PBEsol gives tetragonal HfGeO4 in I4_1/amd, No. 141 a frequency of the lowest Γ-point optical mode (negative values denote imaginary frequencies) of 104.9 cm⁻¹.
r2SCAN predicts that LaNiO6Cl in P312 (remark: not the ground state) has a mean atomic volume of 11.9 A^3/atom.
B3PW91 gives monoclinic Ag2HgSiSTe3 in Cm, No. 8 a computed E_gap of 1.45 eV.
PBEsol predicts that orthorhombic Zr3NiO in Cmcm, No. 63 has a N(E) within ~0.2 eV of EF of 0.670 states/eV per atom.
PBEsol predicts that CsRbLi2SiO4 in P-1 has a formation energy per atom of -2.28 eV atom⁻¹.
HLE16 predicts that KBa2O6I in R-3 (+0.8% uniaxial strain along [11-20]) (remark: doubtful: the cells may differ in a second way, such as a distortion that only some of them made, so their differences needn't come from the stated change) has a hole conductivity effective mass (directional harmonic mean) of 3.049 m_e.
TM gives rhombohedral ZnFe2CrO6 in R3, No. 146 a N(E) within ~0.2 eV of EF of 0.433 states/eV per atom, a spin polarization near EF of -99.15 % and a max. atomic spin moment ms of 3.795 μB.
r²SCAN+SOC predicts that orthorhombic Mg5Ir6Al in Immm, No. 71 has a formation energy per atom of -0.43 eV atom⁻¹.
HSE06 predicts that monoclinic Ge2ZrSnO6 in Pm, No. 6 has a mean atomic volume of 14.0 A^3/atom.
PET-OMat-S (machine-learned potential) predicts that tetragonal Mn5Fe4Pd in P4/mmm, No. 123 has a formation energy per atom of 0.07 eV atom⁻¹.
optB88-vdW predicts that tetragonal CdZn3Se4 in I-42m, No. 121 has an elastic modulus C33 of 69.82 GPa, an elastic modulus C44 of 26.46 GPa, a Voigt-Reuss-Hill Poisson ratio ν_VRH of 0.346, a polycrystalline longitudinal elastic wave velocity vl of 4.009 km/s, a vt (polycrystal) of 1.946 km/s and a Debye temperature from elastic constants of 221.8 K.
HSE06 gives rhombohedral CdInAsS in R3m, No. 160 an electron effective mass of 0.08 m_e.
r2SCAN predicts that Nb3WC2N2 in P3m1 has a N(E) within ~0.2 eV of EF of 0.218 states/eV per atom.
PBEsol predicts that Ag4In3 in I4/mmm (remark: doubtful) has a N(E) within ~0.2 eV of EF of 0.267 states/eV per atom.
PBEsol predicts that Ga3AlSb4 in Amm2 has a mean atomic volume of 28.8 A^3/atom.
HSE06 predicts that rhombohedral Mg7S5Se2 in R-3m, No. 166 (-1.6% (0001) biaxial strain) has a unit-cell edge length a of 3.663 Å, a cell parameter along the c axis of 64.39 Å, a density of 3.251 g/cm³, an average nearest-neighbor distance of 2.602 Å, a shortest Se nearest-neighbour distance of 2.664 Å and a longest Se–neighbour distance in the first coordination sphere of 2.664 Å.